## Ba2Ag2SeTeCl2 (space group P4mm)
SCAN results
hole effective mass (harmonic mean over directions): 0.621 m_0

## Pb<sub>3</sub>AuBa (space group I4mm)
r2SCAN meta-GGA results
cell volume per atom: 31.9 Å^3/atom

## Ni4In5Sn3 (space group P-43m)
r2SCAN meta-GGA results
crystal density: 8.258 g/cc
mean NN distance: 2.659 Å
unit cell dimension a: 6.165 Å
mean nearest-neighbour (NN) distance of tin for a coordination number of 4: 2.659 Å

## Be<sub>2</sub>C<sub>3</sub> (space group Pnnm)
MACE-MPA-0+D3(BJ) (machine-learned potential) results
remark: doubtful: it relaxed to a cell whose proportions differ from the given one's by over 8%
cell volume per atom: 8.0 Å^3/atom